DFT results

HSE gives beryllium at the zirconium position in monoclinic ZrO2 (charge -1, spin 1/2, about C1 symmetry, nucleus: Zr with 7 O at 2.03 to 2.29 Å, 4.25 Å from the atom with the most spin) (remark: this charge is never the stable one; the isotropic part is numerically unsure by about 3 MHz; the isotropic part lacks core polarization) an A(⁹¹Zr) principal value (smallest in magnitude) of -19.8 MHz, a ⁹¹Zr principal hyperfine coupling constant of intermediate magnitude of -20.0 MHz and a ⁹¹Zr hyperfine interaction tensor eigenvalue of greatest magnitude of -36.3 MHz.